DFT results

The (310) surface plane of kravtsovite (PdAg2S) was studied in r2SCAN+rVV10, where its WF equals 4.53 eV.

ScFe6Al6 (Immm) was studied in r²SCAN, where its mass density equals 5.04 g cm⁻³, its energy above the convex hull of competing phases equals -15 meV per atom, its cohesive energy (E_coh) equals 4.46 eV atom⁻¹ and its DOS at the Fermi level equals 0.43 per eV per atom.